r2SCAN-D4//ωB97X-D3(BJ) run on gas-phase ligand exchange Ni(CH2CHCH2)Cp + SiH2Cl2 → NiCpCl + SiH2ClCH2CHCH2 (remark: not checked against measurements) finished: enthalpy barrier at 298 K with respect to the free reactants on the triplet potential energy surface = 104.4 kJ mol⁻¹
r2SCAN-D4//PBE0-D3(BJ) run on gas-phase reaction Al(EtCp)Cl2 → Al(CH3)Cl2 + cyclo[C(CH2)CHCHCHCH] (remark: the same calculation in ωB97M-V missed its lab check on main-group barriers; a bond opens before this saddle, over an unknown barrier) finished: single-step activation enthalpy at 298 K = 184.2 kJ mol⁻¹
r2SCAN-D4//ωB97X-D3(BJ) run on the gas-phase reaction WF6 + HOSiH2OSiH2OH → W(OSiH2OSiH2OH)F5 + HF, path: proton relay through the neighboring OH; second reactant: a molecular model of a pair of neighbouring silanols; surface modeled: silica (remark: not checked against measurements; the direct proton transfer may be lower) finished: H(TS) − H(separated reactants) at 298 K on the singlet (S = 0) surface = 38.1 kJ mol⁻¹
CCSD(T)//PBE0-D3(BJ) run on gas-phase reaction InCp + HF → InF + CpH (remark: not checked against measurements; the barrier from the reactants' complex may be much higher) finished: Δ‡H (one step, 298 K, from separated reactants) = 35.2 kJ mol⁻¹
ωB97M-V//ωB97X-D3(BJ) run on gas-phase reaction MoOF4 + SiH(OSiH3)3 → MoO(Si(OSiH3)3)F3 + HF, second reactant: a molecular model of a hydride; surface modeled: silica (remark: not checked against measurements; another of the model's groups binds in the highest saddle, which may lie too low) finished: H(TS) − H(separated reactants) at 298 K on the singlet (S = 0) surface = 159.8 kJ mol⁻¹
ωB97M-V//ωB97X-D3(BJ) run on MoOCl₄ + H₂O₂ → MoO(OOH)Cl₃ + HCl (gas-phase protonolysis) (remark: this method missed its lab check on activation energies) finished: H(TS) − H(separated reactants) at 298 K on the singlet (S = 0) surface = 21.6 kJ mol⁻¹
r2SCAN-D4//PBE0-D3(BJ) run on gas-phase reaction In(OMe)3 + H2O → In(OH)(OMe)2 + MeOH (remark: not checked against measurements; the saddle lies below the separated products; the reactants first form a complex; the barrier from the reactants' complex may be much higher) finished: Δ‡H (one step, 298 K, from separated reactants) = -65.8 kJ mol⁻¹
PW6B95-D3(BJ)//ωB97X-D3(BJ) run on gas-phase abstraction Ru(C2H5)Cp(CO)2 + NH2 → Ru(CH3CH)Cp(CO)2 + NH3 (remark: the same calculation in ωB97M-V missed its lab check on activation energies) finished: H(TS) − H(separated reactants) at 298 K on the doublet (S = 1/2) surface = -0.5 kJ mol⁻¹